SevenNet-0 (machine-learned potential) predicts that In6GaP7 (#160) has a C44 of 27.41 GPa, a Poisson's ratio (Voigt–Reuss–Hill average) of 0.283, a Vickers hardness predicted by an empirical model of 4.407 GPa, a polycrystalline longitudinal sound velocity of 4.621 km s⁻¹, a transverse wave speed cT in a polycrystalline solid of 2.542 km s⁻¹ and a Debye temperature derived from elastic moduli of 286.1 K.